Computed values

formula	space group	system	theory	result
Sr2LaNi	P4mm	-	vdW-DF-cx	density of states within about 0.2 eV of the Fermi energy 0.963 states/eV per atom; average Fermi velocity 2.437 10⁵ m/s
Hf3Ni2Ga	P4/mmm	-	r2SCAN	density of states within about 0.2 eV of the Fermi energy 0.721 states/eV per atom; polarization-averaged intraband plasma energy 4.040 eV; basal-plane Drude plasma energy ħω_p 4.217 eV; intraband plasma frequency ω_p (E ∥ c) 3.659 eV; direction-averaged ρλ 12.79 10⁻¹⁶ Ω m²; basal-plane ρλ 11.50 10⁻¹⁶ Ω m²
Hg4S3Se	I4/mmm	-	LDA	density of states within about 0.2 eV of the Fermi energy 0.487 states/eV per atom
RbIn2	Imma	in the CsIn2 lattice	r2SCAN	density of states within about 0.2 eV of the Fermi energy 0.679 states/eV per atom
Mg3HgO4	Pmm2	-	LDA	density of states within about 0.2 eV of the Fermi energy 0.039 states/eV per atom
TaW2Ti	Pm	-	MS-B86bl	density of states within about 0.2 eV of the Fermi energy 1.020 states/eV per atom; average Fermi velocity 4.073 10⁵ m/s
NbPt2	I4/mmm	-	LDA	density of states within about 0.2 eV of the Fermi energy 0.476 states/eV per atom; average Fermi velocity 4.747 10⁵ m/s
Zr2NbCo2	Immm	+3.6% (001) biaxial strain, out-of-plane dimension fixed	r2SCAN	density of states within about 0.2 eV of the Fermi energy 0.876 states/eV per atom; E(ε) − E(0) 48.15 meV per atom; ⟨σ_∥⟩ (tension positive) 11.73 GPa
LuCu2	Fd-3m	in the LuIr2 lattice	HSE06	density of states within about 0.2 eV of the Fermi energy 0.520 states/eV per atom
SrY2P	R-3m	-	r2SCAN	density of states within about 0.2 eV of the Fermi energy 0.984 states/eV per atom; average Fermi velocity 2.438 10⁵ m/s; polarization-averaged intraband plasma energy 2.444 eV; basal-plane Drude plasma energy ħω_p 2.828 eV; intraband plasma frequency ω_p (E ∥ c) 1.385 eV; direction-averaged ρλ 23.63 10⁻¹⁶ Ω m²
Heusler MgNi2In	Fm-3m	-	TPSS	density of states within about 0.2 eV of the Fermi energy 0.602 states/eV per atom; average Fermi velocity 5.676 10⁵ m/s
Zr6AgIn	Pm-3	-	r2SCAN	density of states within about 0.2 eV of the Fermi energy 0.895 states/eV per atom
Hf2Nb2Ga	I4/mmm	-	LDA	density of states within about 0.2 eV of the Fermi energy 0.925 states/eV per atom
Co4GeSi	P4/mmm	-	AM05	density of states within about 0.2 eV of the Fermi energy 1.486 states/eV per atom; spin polarization near the Fermi level -42.31 %; largest atomic spin magnetic moment 0.298 μB
HfZr3N	Pm-3m	-	HSE06	density of states within about 0.2 eV of the Fermi energy 0.758 states/eV per atom
SrMgPdGe2	I-4m2	-	HSE03	density of states within about 0.2 eV of the Fermi energy 0.294 states/eV per atom; G_H 43.68 GPa; Hill Young's modulus E_H 108.3 GPa; elastic stiffness c11 119.3 GPa; elastic stiffness c12 32.76 GPa; elastic stiffness c13 46.31 GPa
Zr2CuAs4	P-4m2	(001)-plane biaxial strain: -0.75%	HSE06	density of states within about 0.2 eV of the Fermi energy 0.160 states/eV per atom; E(ε) − E(0) 1.276 meV per atom; ⟨σ_∥⟩ (tension positive) -1.576 GPa
Zr5TaIr2	P-4m2	-	LDA	density of states within about 0.2 eV of the Fermi energy 1.121 states/eV per atom
Ti2N	R-3m	8 GPa	PBEsol	density of states within about 0.2 eV of the Fermi energy 0.768 states/eV per atom; average Fermi velocity 3.138 10⁵ m/s
TaMo2CN2	Cm	-	LDA	density of states within about 0.2 eV of the Fermi energy 0.297 states/eV per atom
Pt3SSe5	P3m1	-	r²SCAN+rVV10	density of states within about 0.2 eV of the Fermi energy 0.087 states/eV per atom
BaAgAl2	R-3m	-	PBEsol	density of states within about 0.2 eV of the Fermi energy 0.808 states/eV per atom; average Fermi velocity 4.060 10⁵ m/s; G_H 26.14 GPa; Hill Young's modulus E_H 65.89 GPa; elastic stiffness c11 107.0 GPa; elastic stiffness c12 34.43 GPa
CrB-type ScSi	Cmcm	at 7.5 GPa	HSE06	density of states within about 0.2 eV of the Fermi energy 0.382 states/eV per atom; average Fermi velocity 5.886 10⁵ m/s
Sn3SiGe4	Cm	[001] axis strained uniaxially by +1.5%	PBEsol	density of states within about 0.2 eV of the Fermi energy 0.120 states/eV per atom; E(ε) − E(0) 1.433 meV per atom; σ (uniaxial, tension positive) 1.122 GPa